Calculated properties

| Crystal | Space group | System | Functional | Remark | Result | lab value |
|---|---|---|---|---|---|---|
| Zr$_2$HfNbSi$_4$Bi$_4$ | I4mm | - | DFT (r2SCAN) | - | average volume per atom 21.0 A^3/atom | - |
| Ba$_5$ZnIn$_2$ | Pbam | - | DFT (PBEsol) | - | N(E) within ~0.4 eV of E$_F$ 0.985 states/eV per atom; G$_{Hill}$ 10.84 GPa; aggregate Young's modulus Y (VRH) 27.34 GPa; VRH Poisson's ratio 0.261; longitudinal sound velocity v$_l$ (polycrystalline) 2.526 km/s; transverse wave speed c$_T$ in a polycrystalline solid 1.436 km/s | - |
| MgAl2O4 spinel | Fd-3m | Hg substituting for Al, 1 in 16 | WC | - | net spin magnetic moment per cell 1 μB; maximum local spin moment 0.190 μB | - |
| MgTiIrGa | F$\bar{4}$3m | - | DFT (r2SCAN) | - | lattice parameter a 6.202 angstrom; ρ$_{calc}$ 9.301 g/cm³; mean nearest-neighbour distance 2.686 angstrom; smallest interatomic separation 2.686 angstrom | - |
| In$_7$P$_3$As$_4$ | R3m | neutral indium vacancy (V$_{In}$) (site 4 of 7), 42-atom supercell | r2SCAN+D3(BJ) | doubtful: the moment doesn't fit the electron count, so bands are partly filled on this k-mesh | computed HOMO-LUMO energy gap ΔE$_{HL}$ 0.000 eV | - |
| Ba$_2$PdSn$_3$ | Fmmm | - | vdW-DF2 | - | N(E) within ~0.4 eV of E$_F$ 0.552 states/eV per atom | - |
| NaTi$_7$Al$_4$N$_4$ | Pm | small pair separation | DFT (r2SCAN) | - | N(E) within ~0.4 eV of E$_F$ 0.449 states/eV per atom | - |
| ScZnIn(10$\bar{1}$0) surface | P$\bar{6}$2m | 6.6 Å slab | DFT (PBEsol) | - | workfunction 3.89 eV | - |
| Ca$_2$MgCu$_3$As$_4$ | P$\bar{4}$m2 | substitutional zinc impurity at the copper site (Zn$_{Cu}$) (4-fold site), substituted fraction x = 1/12 | AM05 | doubtful: it includes the strain energy of another functional's geometry | ΔE$_{sub}$ 0.20 eV | - |
| ScCrO3 | Pnma | (001) surface, 7.5 Å film | HISS | not the ground state; doubtful: it includes the strain energy of another functional's geometry | surface energy per unit area 1.96 J m-2 | - |
| Ba$_2$Ca$_3$Ag$_2$ | C2/m | - | optB86b-vdW | - | N(E) within ~0.2 eV of E$_F$ 0.914 states/eV per atom | - |
| CsNaPH | P3m1 | - | hybrid DFT (HSE06) | - | computed energy band gap 1.88 eV | - |
| Rb$_3$BAs$_2$(110) surface | C2/c | 13.0 Å slab | DFT (r2SCAN) | - | computed E$_g$ (direct) 1.657 eV | - |
| Pt$_7$ZnSi$_2$(100) surface | I4/mmm | 7.9 Å slab | MACE-MPA-0 (machine-learned potential) | - | surface energy per unit area 1.68 J m-2 | - |
| AuCu$_4$(110) surface | I4/m | 16.5 Å slab | EAM (force field) | - | surface energy per unit area 1.64 J m-2 | Cu0.8Au0.2 (alloy): mean surface energy = 1.16 J/m² (1123 K) |
| Pt$_3$S$_2$Se$_2$Te$_2$(010) surface | Cm | 3.8 Å slab | hybrid DFT (HSE06) | - | computed E$_g$ (direct) 1.549 eV | - |
| GaSH | P1 | substitutional arsenic impurity at the sulfur site (As$_{S}$) (site 1 of 2), substituted fraction x = 1/8 | r2SCAN+D3(BJ) | - | net spin magnetic moment per cell 1 μB; maximum local spin moment 0.249 μB | - |
| MgCd$_4$Zn$_3$S$_8$ | Pm | neutral sulfur vacancy (V$_{S}$) (site 3 of 8), 32-atom supercell, elemental reference states | hybrid DFT (HSE06) | doubtful: it includes the strain energy of another functional's geometry | defect formation enthalpy ΔH$_f$ 3.49 eV | - |
| ScBr3 | R-3 | sheet, 2 layers | HSE06+D3 | - | EA 3.65 eV | - |
| CsAuZnSe$_2$ | Cmme | - | hybrid DFT (HSE06) | - | formation energy per atom -0.87 eV atom⁻¹ | - |
| Sr2Pt4Si3 | C2 | neutral Pt vacancy (4-fold site), 36-atom cell, from the pure elements | DFT (PBEsol) | - | defect formation enthalpy ΔH$_f$ 2.03 eV | - |
| Sn$_2$GeTe$_4$ | P$\bar{1}$ | - | SOGGA | - | N(E) within ~0.4 eV of E$_F$ 0.408 states/eV per atom | - |
| Mg$_2$Ir$_5$B$_2$Ge | P4/mbm | - | hybrid DFT (HSE06) | - | N(E) within ~0.4 eV of E$_F$ 0.112 states/eV per atom | - |
| VOCl (vanadium oxymonochloride) | Pmmn | nanosheet, 2L | hybrid DFT (HSE06) | doubtful: this k-mesh is coarse for a metal | VBM depth below vacuum 7.11 eV | - |